1. CuCeSb2 in P4/nmm: r²SCAN max. atomic-sphere spin moment m_s 0.95 μ_B
2. C20H18N2O8 in P-1: r2SCAN+rVV10 shifted to the HSE06 gap computed onset–gap separation (E_onset − E_gap) 0.14 eV, direct absorption edge (α = 10 μm⁻¹) 3.36 eV, direct-transition absorption coefficient α(589 nm) 0.00 per μm, ideal solar cell efficiency η (thickness L = 0.5 μm, direct absorption) 1.8 %
3. RuKCs2O4 in I-4: r²SCAN magnetic moment per atom 0.0 μ_B/atom
4. PbRb2Cl6 in Fm-3m: r2SCAN+rVV10 bulk modulus B 18 GPa
5. NaBa3Ru2O9 in P63/mmc: r²SCAN avg. Bader vol. (Na) 6.8 Å³, avg. Bader vol. (Ba) 23.1 Å³, avg. Bader vol. (Ru) 9.4 Å³, avg. Bader vol. (O) 13.4 Å³
6. Ag5Cu2 in C2/m: r²SCAN ρλ product along the least favorable axis 9.67 ×10⁻¹⁶ Ω m²
7. K3PuO4(OH)2·2H2O in P21/c: r2SCAN+U energy above the convex hull 18 meV atom⁻¹, D_calc 3.79 g/cm³
8. UMn2Na3Te6 in C2/m: r2SCAN+rVV10 Mn–Te nearest-neighbor distance 2.92 Å, U–Te nearest-neighbor distance 3.00 Å, Na–Te nearest-neighbor distance 3.14 Å
9. ScOF in Pnma: r2SCAN shifted to the HSE06 gap refractive index extrapolated to infinite wavelength 1.83, ε_∞ 3.35, refractive index at 589 nm 1.85, long-wavelength Δn 0.051, Δn(589 nm) 0.055, Abbe number V_d 50
10. InLiSiO4 olivine: r²SCAN magnitude of the In quadrupole coupling constant 143 MHz, frequency of the uppermost In NQR line 23.2 MHz, V_zz at the Si nucleus -2.45 ×10²¹ V/m², Si quadrupolar asymmetry parameter η_Q 0.76
11. Pt2Cs3O4 in Cmcm: HSE06 computed smallest direct gap 1.11 eV
12. PtIr2V in P4/mmm: r²SCAN μ_0M_s 0.14 T, spin polarisation at the Fermi level 49 %
13. AlMgSrBa in F-43m: r²SCAN reflectance at 450 nm 61 %, reflectance at 550 nm 65 %, reflectance at 633 nm 59 %, reflectance at 650 nm 57 %
14. Ta3O6N in Cm: r²SCAN K/G 2.58, compressional wave velocity 6.42 km/s, transverse elastic wave velocity v_t 3.24 km/s, mean sound speed 3.63 km/s, Debye temperature 452 K, κ_min 1.3 W m-1 K-1
15. BS2F3 in C2/c: r2SCAN+rVV10 conduction-band effective mass 2.30 m_0
16. SnNiCu2Se4 in C2: r²SCAN volume 22 Å³/atom
17. Bi3Au2Ca3 in Cmcm: r2SCAN+rVV10 mean imaginary part of the interband dielectric function from 800 to 2500 nm 18
18. SnRb2Br6 in I4/m: r2SCAN+rVV10 volume 33 Å³/atom
19. BiCa2As in P4/mmm: r2SCAN+rVV10 ⟨q_Bader⟩(Ca) 1.38 e, ⟨q_Bader⟩(Bi) -1.11 e, ⟨q_Bader⟩(As) -1.65 e
20. Ti2Pd3Cu3 in R32: r²SCAN plasma energy ħω_p 3.56 eV, √⟨v_F²⟩ 3.67 ×10⁵ m/s, interconnect figure of merit ρλ 15.7 ×10⁻¹⁶ Ω m², lowest free-carrier plasma energy 3.40 eV, ω_p,max 3.64 eV, resistivity × MFP along the best axis 15.3 ×10⁻¹⁶ Ω m²
21. Al2NiFe in P4/mmm: r²SCAN modulus of rigidity 102 GPa, Young's modulus E 245 GPa, Poisson's ratio 0.21, D_calc 5.88 g/cm³, hydrostatic bulk modulus 140 GPa, universal elastic anisotropy (A_U) 0.68
22. Hf4C3S in R-3m: r²SCAN (remark: metallic, and in good metals electrons carry most of the heat) K/G 1.44, compressional wave velocity 5.75 km/s, transverse elastic wave velocity v_t 3.45 km/s, mean sound speed 3.82 km/s, Debye temperature 474 K, κ_min 1.2 W m-1 K-1
23. Hf4V2In5 in P2/m: r²SCAN PDOS(E_F) of hafnium 5d orbitals per eV per atom of Hf 0.49, PDOS(E_F) of vanadium 3d orbitals per eV per atom of V 0.54, PDOS(E_F) of indium 5s orbitals per eV per atom of In 0.032, PDOS(E_F) of indium 5p orbitals per eV per atom of In 0.22
24. GaBa3S4Br in Pnma: r2SCAN+rVV10 formation energy -2.1 eV/atom
25. AuRbBr6 in P-1: r2SCAN+rVV10 ⟨q_Bader⟩(Rb) 0.86 e, ⟨q_Bader⟩(Au) 0.53 e, ⟨q_Bader⟩(Br) -0.23 e
26. TlFrSb in C2/m: r2SCAN+rVV10 energy offset between the first and second valence bands 0.01 eV
27. Cu3Pt12W in P4/mmm: r²SCAN PDOS(E_F) of tungsten 5d orbitals per eV per atom of W 0.84, PDOS(E_F) of platinum 5d orbitals per eV per atom of Pt 0.77, PDOS(E_F) of copper 3d orbitals per eV per atom of Cu 0.27
28. Au2RhSc in P4/mmm: r²SCAN formation energy -0.7 eV/atom
29. SeS in P2_12_12_1: r2SCAN+rVV10 bulk modulus B 13 GPa
30. PbLi2Rb2O4 in C2/m: r²SCAN avg. Bader vol. (Rb) 22.7 Å³, avg. Bader vol. (Li) 2.9 Å³, avg. Bader vol. (Pb) 14.5 Å³, avg. Bader vol. (O) 16.1 Å³
31. Mn6NbZr5 in Immm: r2SCAN+SOC μ_orb of Nb (spins ∥ b) -0.020 μ_B, orbital moment of Nb for c-axis magnetisation -0.023 μ_B
32. SnRb2Ge3O9 in P6_3/m: r²SCAN avg. Bader vol. (Rb) 26.1 Å³, avg. Bader vol. (Sn) 9.6 Å³, avg. Bader vol. (Ge) 8.0 Å³, avg. Bader vol. (O) 16.3 Å³